## Li<sub>2</sub>Sr<sub>6</sub>Cr<sub>2</sub>ON<sub>8</sub> (space group P-1), holes in the valence band
r²SCAN with spin–orbit coupling results
Seebeck coefficient at 600 K and a carrier concentration of 1e+18 cm⁻³: 770 μV K⁻¹
Seebeck coefficient at 600 K and a carrier concentration of 1e+19 cm⁻³: 572 μV K⁻¹
Seebeck coefficient at 600 K and a carrier concentration of 1e+20 cm⁻³: 374 μV K⁻¹
Seebeck coefficient at 600 K and a carrier concentration of 1e+21 cm⁻³: 177 μV K⁻¹